Calculated properties

crystal, space group, theory, mean net atomic charge of Cs from Bader analysis [e], mean net atomic charge of Sr from Bader analysis [e], mean net atomic charge of Ti from Bader analysis [e], mean net atomic charge of F from Bader analysis [e]
CsSrTiF6, "Imma, orthorhombic", r2SCAN+U, 0.94, 1.73, 2.19, -0.81